Relaxed structures from a DFT study of Ge on Al's site at the perfect basal screw dislocation in AlN (P63mc)

They can include metastable forms and reference structures, such as a clean host or a free molecule. Learned potentials proposed many of the starting structures, and made any amorphous part.

The defect in the dipole's cell (Al287GeN288, charge +1), relaxed in r2SCAN:
576
Lattice="16.2484 -14.9327 1.5532 16.1962 14.9327 -1.5536 0 0 12.4276" pbc="T T T"
N 22.73 7.172 -0.658
Al 10.135 7.757 -0.598
Al 20.935 7.771 -0.481
N 20.94 9.666 -0.459
Al 11.94 10.234 -0.45
N 20.932 4.707 -0.375
Al 11.945 5.281 -0.384
N 11.931 7.179 -0.437
N 17.332 7.18 -0.368
Al 15.537 7.766 -0.36
N 15.538 9.661 -0.361
Al 17.333 10.253 -0.358
N 15.542 4.689 -0.279
Al 17.332 5.286 -0.293
N 17.327 12.149 -0.289
Al 15.537 12.735 -0.265
N 11.928 2.194 -0.161
Al 20.894 2.816 -0.228
N 17.319 2.198 -0.118
Al 15.529 2.792 -0.13
N 15.558 -0.296 0.121
Al 17.341 0.3 0.097
N 20.948 -0.302 0.187
Al 11.958 0.292 0.16
Al 22.677 0.361 0.199
N 3.773 2.202 0.182
Al 29.069 2.797 0.165
N 17.35 -2.783 0.293
Al 15.556 -2.194 0.268
N 25.4 2.175 0.306
N 11.962 -2.795 0.359
Al 20.954 -2.205 0.392
N 10.199 -0.305 0.352
Al 10.176 -2.189 0.503
Al 7.442 2.792 0.518
N 10.162 -5.268 0.623
Al 22.756 -4.677 0.632
N 22.753 -2.764 0.616
N 7.439 4.69 0.582
Al 25.447 5.282 0.598
N 26.389 -5.272 0.933
Al 6.537 -4.668 0.929
N 9.215 7.177 0.942
Al 23.644 7.77 0.87
N 6.524 -2.771 0.959
Al 23.663 2.798 1.026
N 23.664 4.684 0.969
Al 9.225 5.273 0.955
Al 26.4 -2.231 1.052
N 20.027 7.185 1.091
Al 12.841 7.761 1.124
N 12.843 9.658 1.111
Al 20.03 10.254 1.112
N 28.185 -2.797 1.196
Al 4.734 -2.197 1.171
N 26.426 -0.3 1.216
N 9.178 2.191 1.237
N 12.85 4.689 1.196
Al 20.024 5.294 1.18
N 14.635 7.177 1.194
Al 18.231 7.771 1.177
N 18.234 9.665 1.187
Al 14.639 10.245 1.193
Al 6.481 0.327 1.303
N 18.236 4.695 1.269
Al 14.641 5.28 1.258
N 14.634 12.143 1.272
Al 18.23 12.739 1.272
N 4.72 -0.3 1.372
N 31.778 -0.299 1.433
Al 28.215 0.297 1.391
N 14.628 2.196 1.44
N 20.001 2.197 1.369
Al 12.839 2.794 1.378
Al 18.215 2.797 1.411
Al 1.122 0.299 1.458
N 14.651 -12.741 1.664
Al 18.241 -12.135 1.695
N 12.873 -0.3 1.73
N 18.252 -0.297 1.677
Al 14.651 0.296 1.656
Al 20.028 0.308 1.692
N 28.154 2.186 1.706
N 18.254 -10.236 1.839
Al 14.665 -9.65 1.849
N 14.658 -2.787 1.837
Al 18.25 -2.197 1.839
Al 4.681 2.808 1.778
Al 26.392 2.809 1.842
N 12.871 -10.246 1.911
Al 20.046 -9.641 1.928
N 14.655 -7.756 1.915
Al 18.25 -7.163 1.932
N 18.254 -5.268 1.923
Al 14.657 -4.682 1.917
N 20.045 -2.786 1.942
Al 12.866 -2.195 1.884
Al 9.222 0.277 1.898
N 6.436 2.18 1.938
N 20.046 -7.746 2.018
Al 12.862 -7.164 1.985
N 12.864 -5.274 1.999
Al 20.048 -4.685 1.999
N 23.775 -0.32 2.035
N 9.238 -2.775 2.101
N 26.376 4.677 2.105
Al 6.503 5.271 2.125
N 9.242 -7.758 2.168
Al 23.667 -7.174 2.238
N 23.676 -5.264 2.21
Al 9.248 -4.673 2.192
Al 23.688 -2.235 2.191
N 7.455 -5.264 2.458
Al 25.474 -4.705 2.474
Al 7.455 -2.184 2.501
Al 22.729 5.275 2.533
N 22.731 7.169 2.45
Al 10.134 7.757 2.513
N 25.471 -2.798 2.563
N 10.157 4.687 2.555
Al 20.935 7.771 2.626
N 20.941 9.666 2.648
N 3.824 -2.783 2.724
N 7.501 -0.29 2.71
N 22.666 2.153 2.722
N 20.938 4.698 2.732
Al 11.945 5.281 2.723
N 11.931 7.179 2.67
N 17.331 7.18 2.739
Al 15.537 7.765 2.747
N 15.538 9.661 2.745
Al 11.94 10.232 2.66
Al 17.333 10.252 2.749
Al 29.095 -2.208 2.779
Ge 25.46 0.28 2.763
Al 10.153 2.799 2.779
N 15.542 4.689 2.827
Al 17.332 5.285 2.814
N 17.327 12.149 2.818
Al 15.537 12.734 2.843
N 29.093 -0.307 2.932
N 11.928 2.194 2.945
Al 20.904 2.802 2.88
N 2.025 -0.296 2.986
Al 3.808 0.311 2.974
Al 30.882 0.292 3.005
N 17.319 2.196 2.987
Al 15.529 2.791 2.976
N 17.341 -12.736 3.225
Al 15.556 -12.142 3.236
N 15.558 -0.296 3.227
Al 17.34 0.299 3.203
N 20.95 -0.313 3.293
Al 11.958 0.292 3.267
N 3.773 2.202 3.289
Al 29.066 2.795 3.278
N 15.561 -10.246 3.387
Al 17.354 -9.648 3.4
N 17.35 -2.784 3.399
Al 15.556 -2.194 3.374
Al 22.697 0.313 3.41
N 25.413 2.16 3.384
N 20.954 -10.226 3.481
Al 11.971 -9.645 3.492
N 11.952 -7.755 3.547
N 17.35 -7.753 3.476
Al 15.556 -7.164 3.469
N 15.557 -5.271 3.471
Al 17.351 -4.681 3.467
N 11.962 -2.795 3.466
Al 20.95 -2.212 3.498
N 10.199 -0.305 3.459
Al 20.955 -7.169 3.59
N 20.961 -5.269 3.57
Al 11.959 -4.685 3.56
Al 10.176 -2.189 3.61
Al 7.442 2.792 3.625
Al 10.158 -7.162 3.705
N 10.162 -5.268 3.73
Al 22.754 -4.688 3.743
N 22.746 -2.784 3.721
N 7.439 4.689 3.689
Al 25.449 5.281 3.707
N 22.751 -7.759 3.766
N 26.388 -5.272 4.046
Al 6.537 -4.668 4.037
Al 23.644 7.771 3.977
N 6.524 -2.771 4.066
N 23.669 4.67 4.075
Al 9.225 5.271 4.062
N 9.215 7.173 4.05
Al 26.396 -2.247 4.159
Al 23.634 2.788 4.155
N 20.027 7.183 4.196
Al 12.841 7.76 4.232
N 12.844 9.656 4.219
Al 20.03 10.254 4.219
N 28.185 -2.8 4.305
Al 4.734 -2.197 4.278
N 26.399 -0.326 4.295
N 9.178 2.191 4.344
N 12.85 4.689 4.303
Al 20.024 5.292 4.285
N 14.636 7.176 4.301
Al 18.231 7.77 4.284
N 18.235 9.665 4.294
Al 14.639 10.244 4.301
Al 6.481 0.327 4.41
N 18.235 4.693 4.374
Al 14.641 5.279 4.365
N 14.635 12.142 4.379
Al 18.23 12.738 4.379
N 4.72 -0.3 4.479
N 31.779 -0.3 4.54
Al 28.198 0.287 4.497
N 14.628 2.196 4.547
N 19.998 2.193 4.475
Al 12.839 2.793 4.485
Al 18.214 2.796 4.516
Al 1.123 0.299 4.565
N 14.65 -12.742 4.772
Al 18.241 -12.135 4.803
N 12.873 -0.3 4.836
N 18.247 -0.299 4.783
Al 14.651 0.296 4.763
Al 20.023 0.302 4.796
N 28.145 2.178 4.814
N 18.254 -10.237 4.947
N 14.658 -2.787 4.944
Al 18.248 -2.198 4.946
Al 4.681 2.808 4.885
N 12.87 -10.249 5.018
Al 14.665 -9.651 4.957
Al 20.046 -9.641 5.035
N 14.654 -7.757 5.022
Al 18.25 -7.164 5.039
N 18.253 -5.268 5.03
Al 14.657 -4.682 5.024
N 20.042 -2.788 5.05
Al 12.866 -2.195 4.991
Al 9.222 0.277 5.005
N 6.436 2.18 5.045
Al 26.386 2.792 5.002
N 20.045 -7.747 5.126
Al 12.862 -7.164 5.093
N 12.864 -5.275 5.106
Al 20.047 -4.686 5.107
N 23.72 -0.301 5.086
N 9.238 -2.775 5.208
N 26.376 4.669 5.207
Al 6.503 5.27 5.233
N 9.241 -7.761 5.275
Al 23.668 -7.175 5.347
N 23.676 -5.269 5.318
Al 9.248 -4.672 5.3
Al 23.672 -2.202 5.287
N 7.455 -5.264 5.565
Al 25.469 -4.694 5.586
Al 7.456 -2.184 5.608
Al 22.727 5.274 5.642
N 22.73 7.168 5.554
Al 10.134 7.758 5.62
N 25.46 -2.784 5.674
N 10.157 4.686 5.662
Al 20.935 7.769 5.732
N 3.824 -2.783 5.831
N 7.502 -0.29 5.817
N 22.653 2.17 5.827
N 20.933 4.701 5.838
Al 11.945 5.281 5.83
N 11.931 7.178 5.777
N 17.332 7.179 5.845
N 20.941 9.665 5.755
Al 11.938 10.234 5.767
Al 29.094 -2.21 5.889
Al 25.413 0.267 5.909
Al 10.153 2.799 5.886
N 15.541 4.689 5.934
Al 17.331 5.284 5.92
Al 15.537 7.765 5.854
N 15.539 9.66 5.853
Al 17.333 10.253 5.856
N 17.328 12.149 5.925
Al 15.537 12.734 5.949
N 29.088 -0.31 6.033
Al 20.895 2.806 5.989
N 2.026 -0.296 6.093
Al 3.808 0.311 6.081
Al 30.876 0.29 6.111
N 11.928 2.193 6.052
N 17.318 2.196 6.094
Al 15.528 2.791 6.083
N 17.34 -12.736 6.332
Al 15.556 -12.142 6.344
N 15.557 -0.296 6.335
Al 17.339 0.299 6.31
N 20.937 -0.308 6.401
Al 11.958 0.291 6.374
N 3.773 2.202 6.396
Al 29.064 2.791 6.389
N 15.56 -10.246 6.494
Al 17.354 -9.648 6.508
N 17.349 -2.784 6.507
Al 15.555 -2.194 6.481
Al 22.688 0.319 6.484
N 25.393 2.176 6.52
N 20.954 -10.226 6.589
Al 11.97 -9.648 6.599
N 17.349 -7.753 6.584
Al 15.556 -7.165 6.576
N 15.557 -5.271 6.578
Al 17.35 -4.681 6.575
N 11.962 -2.795 6.572
Al 20.948 -2.208 6.605
N 10.199 -0.305 6.566
N 11.951 -7.757 6.653
Al 20.956 -7.168 6.697
N 20.961 -5.268 6.677
Al 11.959 -4.685 6.667
Al 10.176 -2.189 6.717
Al 7.442 2.791 6.732
Al 10.158 -7.163 6.813
N 10.162 -5.269 6.837
Al 22.753 -4.682 6.847
N 22.742 -2.779 6.822
N 7.439 4.688 6.797
Al 25.446 5.276 6.815
N 22.751 -7.761 6.874
Al 6.537 -4.668 7.144
Al 23.644 7.768 7.083
N 26.387 -5.273 7.151
N 6.524 -2.771 7.173
Al 23.655 2.793 7.246
N 23.662 4.682 7.183
Al 9.225 5.272 7.169
N 9.215 7.174 7.157
Al 26.403 -2.209 7.272
N 20.027 7.184 7.303
Al 12.841 7.761 7.338
N 12.844 9.655 7.326
Al 20.03 10.254 7.326
N 28.187 -2.804 7.413
Al 4.734 -2.197 7.385
N 26.424 -0.318 7.412
N 12.85 4.689 7.41
Al 20.022 5.293 7.392
N 14.636 7.176 7.408
Al 18.231 7.771 7.39
N 18.235 9.665 7.401
Al 14.638 10.245 7.407
Al 6.481 0.327 7.517
N 9.178 2.191 7.451
N 18.234 4.695 7.482
Al 14.641 5.279 7.472
N 14.636 12.141 7.486
Al 18.23 12.738 7.486
N 4.72 -0.3 7.586
N 31.778 -0.299 7.645
Al 28.184 0.284 7.607
N 19.995 2.197 7.584
Al 12.839 2.793 7.592
Al 18.212 2.797 7.624
Al 1.121 0.299 7.671
N 14.627 2.196 7.654
N 14.648 -12.743 7.878
Al 18.241 -12.135 7.91
N 12.873 -0.3 7.943
N 18.245 -0.298 7.891
Al 14.65 0.296 7.87
Al 20.02 0.307 7.903
N 28.145 2.184 7.924
Al 4.682 2.808 7.992
N 12.869 -10.25 8.124
N 18.254 -10.237 8.054
Al 14.664 -9.652 8.063
Al 20.046 -9.641 8.143
N 14.654 -7.758 8.129
Al 18.25 -7.163 8.146
N 18.254 -5.268 8.137
Al 14.657 -4.682 8.131
N 14.658 -2.788 8.051
Al 12.866 -2.195 8.098
Al 18.248 -2.197 8.053
Al 9.222 0.277 8.112
Al 26.374 2.796 8.094
N 20.046 -7.746 8.233
Al 12.861 -7.165 8.2
N 12.863 -5.275 8.213
Al 20.048 -4.684 8.213
N 20.041 -2.786 8.158
N 23.731 -0.299 8.167
N 6.436 2.18 8.152
N 9.238 -2.775 8.315
N 26.376 4.678 8.319
Al 6.504 5.272 8.339
N 9.242 -7.763 8.38
N 23.677 -5.266 8.423
Al 9.248 -4.673 8.406
Al 23.677 -2.199 8.384
Al 23.668 -7.172 8.453
N 7.455 -5.265 8.671
Al 25.471 -4.687 8.689
Al 7.456 -2.184 8.715
Al 22.726 5.277 8.747
N 22.729 7.172 8.662
Al 10.134 7.759 8.725
N 25.461 -2.782 8.781
N 10.157 4.686 8.769
Al 20.934 7.771 8.839
N 3.824 -2.783 8.938
N 7.502 -0.291 8.924
N 22.656 2.174 8.927
N 20.933 4.704 8.946
Al 11.944 5.281 8.937
N 11.931 7.179 8.884
N 20.94 9.667 8.862
Al 11.939 10.235 8.871
Al 29.095 -2.206 8.993
Al 25.448 0.265 8.978
Al 10.153 2.799 8.993
N 15.541 4.689 9.041
Al 17.331 5.286 9.028
N 17.331 7.18 8.953
Al 15.537 7.766 8.96
N 15.539 9.661 8.959
Al 17.333 10.253 8.963
N 17.328 12.149 9.032
N 29.096 -0.308 9.142
Al 20.899 2.809 9.093
Al 15.537 12.734 9.055
N 2.025 -0.296 9.199
Al 3.808 0.311 9.188
Al 30.877 0.292 9.217
N 11.928 2.193 9.159
N 17.317 2.197 9.202
Al 15.528 2.792 9.19
N 17.34 -12.736 9.438
Al 15.555 -12.143 9.45
N 15.556 -0.296 9.442
Al 17.338 0.3 9.418
N 20.943 -0.304 9.505
Al 11.958 0.292 9.481
N 3.773 2.202 9.502
Al 29.063 2.792 9.492
N 15.56 -10.246 9.601
Al 17.353 -9.647 9.614
N 17.349 -2.784 9.615
Al 15.555 -2.194 9.589
Al 22.697 0.327 9.558
N 25.398 2.177 9.633
N 20.955 -10.226 9.696
Al 11.969 -9.649 9.706
N 17.349 -7.752 9.691
Al 15.556 -7.165 9.683
N 15.557 -5.271 9.685
Al 17.351 -4.68 9.682
N 11.962 -2.796 9.679
Al 20.951 -2.204 9.71
N 10.199 -0.305 9.673
N 11.952 -7.756 9.76
Al 20.957 -7.166 9.804
N 20.963 -5.266 9.784
Al 11.959 -4.686 9.774
Al 10.176 -2.189 9.824
Al 7.442 2.792 9.839
Al 10.158 -7.164 9.919
N 10.162 -5.27 9.944
N 22.746 -2.772 9.928
N 7.439 4.689 9.903
Al 25.448 5.279 9.92
N 22.751 -7.759 9.981
Al 22.755 -4.677 9.951
Al 23.644 7.769 10.191
N 26.387 -5.272 10.256
Al 6.537 -4.669 10.25
N 6.524 -2.771 10.28
Al 23.664 2.797 10.339
N 23.663 4.685 10.288
Al 9.225 5.272 10.275
N 9.214 7.175 10.263
Al 26.404 -2.206 10.374
N 20.026 7.186 10.41
Al 12.841 7.761 10.444
N 12.844 9.656 10.432
Al 20.029 10.254 10.433
N 28.187 -2.802 10.518
Al 4.734 -2.197 10.491
N 26.427 -0.315 10.528
N 12.85 4.689 10.517
Al 20.022 5.296 10.498
N 14.636 7.177 10.515
Al 18.231 7.771 10.497
N 18.234 9.666 10.508
Al 14.639 10.245 10.513
Al 6.481 0.327 10.624
N 9.178 2.191 10.558
N 18.234 4.696 10.589
Al 14.641 5.28 10.579
N 14.635 12.143 10.593
Al 18.23 12.739 10.593
N 4.72 -0.3 10.693
Al 28.188 0.287 10.708
N 19.996 2.199 10.69
Al 12.839 2.793 10.699
Al 18.212 2.798 10.731
N 31.779 -0.299 10.753
Al 1.122 0.3 10.778
N 14.628 2.196 10.761
N 14.65 -12.741 10.985
Al 18.241 -12.135 11.016
N 18.248 -0.297 10.997
Al 14.651 0.296 10.977
Al 20.022 0.31 11.005
N 28.149 2.186 11.031
N 12.873 -0.3 11.051
Al 4.681 2.808 11.098
N 12.87 -10.248 11.232
N 18.254 -10.236 11.16
Al 14.664 -9.651 11.17
Al 20.046 -9.64 11.249
N 14.655 -7.757 11.235
N 18.255 -5.266 11.244
Al 14.657 -4.682 11.238
N 14.658 -2.787 11.158
Al 12.865 -2.195 11.205
Al 18.25 -2.196 11.16
Al 9.222 0.277 11.219
Al 26.378 2.801 11.19
N 20.046 -7.745 11.34
Al 12.862 -7.165 11.306
Al 18.251 -7.162 11.252
N 12.864 -5.274 11.32
Al 20.049 -4.682 11.319
N 20.046 -2.783 11.266
N 23.73 -0.294 11.28
N 6.436 2.18 11.258
N 9.238 -2.775 11.422
N 26.377 4.68 11.427
Al 6.504 5.272 11.445
N 9.242 -7.759 11.488
N 23.677 -5.261 11.53
Al 9.248 -4.673 11.513
Al 23.678 -2.195 11.492
Al 23.668 -7.17 11.559
N 7.455 -5.264 11.779
Al 25.472 -4.688 11.793
Al 7.456 -2.185 11.822
N 25.463 -2.777 11.888
N 10.157 4.688 11.876
Al 22.727 5.277 11.853
N 3.824 -2.783 12.045
N 7.502 -0.291 12.031
N 22.656 2.188 12.034
Al 29.095 -2.207 12.096
Al 25.438 0.288 12.051
Al 10.153 2.799 12.099
N 2.025 -0.295 12.306
N 29.091 -0.307 12.251
Al 3.808 0.311 12.294
Al 30.88 0.292 12.322
N 17.341 -12.735 12.545
Al 15.556 -12.141 12.555
N 15.561 -10.245 12.708
Al 17.354 -9.647 12.721
N 20.955 -10.225 12.802
Al 11.97 -9.646 12.812
N 17.35 -7.752 12.797
Al 15.556 -7.164 12.789
N 15.558 -5.27 12.792
Al 17.351 -4.68 12.788
N 11.953 -7.754 12.867
Al 20.957 -7.166 12.91
N 20.965 -5.264 12.89
Al 11.959 -4.685 12.88
Al 10.158 -7.162 13.025
N 22.751 -7.758 13.086
